Calculated properties

(La, P) co-doped rutile TiO₂ with 1 La and 1 P on Ti sites in 16 formula units, lowest-energy config. found, stress = 0, SG P1, ideal rutile axes, a ≤ b; r²SCAN+rVV10 (remark: this method missed its lab check; the rutile cell is partly reconstructed; the rutile cell can't hold a distortion that may lower it; the cell is polar, so this may be a frozen ferroelectric's response; undoped rutile TiO2 comes out much too soft); a-axis soft-mode frequency: 46 1/cm; polar soft-mode frequency ωSM along b: 46 1/cm; soft-mode wavenumber along c: 83 1/cm; relative contribution of the soft mode to the lattice dielectric constant along a: 0.18; Δε_soft/ε_ion along b: 0.19; ratio of the soft-mode dielectric strength to the ionic permittivity along c: 0.14
polar o-Hf₀.₇₅Zr₀.₂₅O₂ with 3.12% of the cations replaced by Mg and 1.56% of the O sites left vacant as compensation, zero stress, single Hf₂₃Zr₈MgO₆₃ SQS, homogeneous polarization switching via the tetragonal phase; r²SCAN+rVV10; mean anion shift relative to the cation sublattice: 0.542 Å; anion effective charge Z_eff averaged over its displacement: -1.95 e
bare Ru(0001), ordered monolayer of C6H6O (R-OH → RO* + ½ H2, R = phenyl), 4.54 molecules per nm², 2 per cell; r²SCAN+rVV10 on rev-vdW-DF2 geometries (remark: not checked against measurements); average reaction energy per adsorbate (uncoated surface and gas as reference, negative = favourable): -1.19 eV; work function of the bare surface: 5.16 eV
amorphous Si2N2O, reaction Si-N + H2S → Si-SH + H-N of one molecule with one Si-N bond, at one 1.73 Å bond picked as typical, with the attacked Si bonded to 1 O and 3 N, and the leaving N to 3 Si at angles of 108° and 111° to the bond; transition-state theory on r²SCAN+rVV10 (remark: not checked against measurements; a learned potential made the glass; the attacked bond doesn't fully break; no tunnelling or back reaction); log10 of the pre-exponential factor in s⁻¹ at 25 °C, including the zero-point contribution: 13.2; intrinsic rate constant at 400 °C with the molecule in place at the bond (log10 of the value in s⁻¹): -22.3; log₁₀ of the pseudo-first-order rate constant per bond in s⁻¹, in equilibrium with gas at 1 bar and 400 °C: -31.2; log10 of the pre-exponential factor in s⁻¹ at 400 °C, including the zero-point contribution: 12.6; intrinsic rate constant at 900 °C with the molecule in place at the bond (log10 of the value in s⁻¹): -7.6; log₁₀ of the pseudo-first-order rate constant per bond in s⁻¹, in equilibrium with gas at 1 bar and 900 °C: -15.9
dinickel silicide (Pnma, no. 62), Cl interstitial migration, ∥ [010] (fastest axis), P_HCl = P_H₂ = 1 bar, dilute behavior assumed, formation of compound phases excluded; RPBE + harmonic transition-state theory on rescaled r²SCAN geometries and vibrations (remark: not checked against measurements; the small cell strains the interstitial, raising its energy; the small cell strains the saddle, raising its energy; an unconverged hop may be higher); log10 permeability in atoms/(m·s) at 100 °C: -80.4; log10 permeability in atoms/(m·s) at 400 °C: -37.0; log10 permeability in atoms/(m·s) at 800 °C: -16.8
α-aluminium oxide (R3̄c, no. 167), Si–C complex (Si_Al–C_Al), minimum-energy configuration at every charge state; r²SCAN (remark: not checked against measurements); charge-state +1 relaxation volume, Fermi level pinned to the valence band edge: -4.0 Å^3; relaxation volume ΔV_rel of the +1 charge state, Fermi energy at the conduction band edge: 3.9 Å^3
amorphous In-Ga oxide (In:Ga = 1:1), O atom (neighbours Ga at 1.90 Å (which has 4 O), Ga at 1.94 Å (4 O), Ga at 2.03 Å (6 O), In at 2.38 Å (6 O); 3.9 Å from the defect) at an O vacancy (charge +2; the missing O was bonded to 3 Ga; nearest metals Ga at 2.2 Å, Ga at 2.2 Å, Ga at 2.8 Å, Ga at 2.9 Å and Ga at 3.5 Å); HSE06 on r²SCAN geometries (remark: such values missed their lab check; a learned potential made the glass); ¹⁷O quadrupole coupling constant (C_Q): 3.42 MHz; EFG asymmetry parameter η: 0.46
oxygen interstitial near the heterointerface of an amorphous Al₂O₃ film on amorphous In₃GaZn₂O₈, 1.4 Å into the amorphous Al₂O₃ layer from interface #2, charge-+2 geometry bonded to 1 Al + 2 O, charge--2 geometry bonded to 3 Al + 1 In; HSE06 (remark: one site in one model); total spin magnetization in charge state -1: 1 μB; shortest bond length of the O atom, to Al, charge state -1: 1.847 Å; IAO atomic charge of O for the defect in charge state -1: -0.84 e; peak single-atom spin from Hirshfeld population analysis, on O, in the -1 charge state: 0.71 μB
amorphous In-Ga-Zn oxide (In:Ga:Zn = 2:1:3), O atom (bonded to 4 In; 2.90 Å from the defect) at interstitial H (charge -1; as H on metal; nearest metals Zn at 1.7 Å, In at 1.8 Å, Zn at 2.7 Å, Zn at 2.8 Å and Zn at 3.0 Å); r²SCAN (remark: such values missed their lab check; a learned potential made the glass; usually not the lowest form at this charge; includes a lasting rearrangement of the glass); ¹⁷O quadrupole coupling constant (C_Q): 1.85 MHz; EFG asymmetry parameter η: 0.72
amorphous InGaZnO4, reaction Ga-O + H2O → Ga-OH + H-O of one molecule with one Ga-O bond, at one 1.91 Å bond picked for a low transition state, with the attacked Ga bonded to 5 O, and the leaving O to 2 Ga and 1 In at angles of 104° and 105° to the bond; transition-state theory on r²SCAN+rVV10 (remark: not checked against measurements; a learned potential made the glass; other bonds change too; may be several orders of magnitude too high; the search is unsure in glasses with a metal; includes the molecule's move from another atom, where it may react more easily; a higher saddle may lie on the way; no tunnelling or back reaction); intrinsic rate constant at 25 °C with the molecule in place at the bond (log10 of the value in s⁻¹): -2.1
CaTiO₃ in the perovskite structure with 2 Na and 2 Ta substituting for Ca and Ti, respectively, per 8 f.u., space group P1, single quasi-random configuration, relaxed stress-free cell, referred to pseudocubic axes a ≤ b ≤ c; LDA (remark: not checked against measurements; the perovskite cell's tilts and polarity may come from its cation order); average M–X–M angle between connected octahedra: 153.1 °; max(abs(α − 90°), abs(β − 90°), abs(γ − 90°)): 1.2 °
non-crystalline In-Zn oxide of metal composition In:Zn = 1:5, Zn atom (bonded to 4 O; 1.85 Å from the defect) at an O vacancy (charge +2; the missing O was bonded to 4 Zn; nearest metals Zn at 1.9 Å, Zn at 1.9 Å, Zn at 2.1 Å, Zn at 2.3 Å and Zn at 3.4 Å); HSE06 on r²SCAN geometries (remark: such values missed their lab check; a learned potential made the glass; includes a lasting rearrangement of the glass); zinc-67 quadrupolar coupling C_Q: 16.8 MHz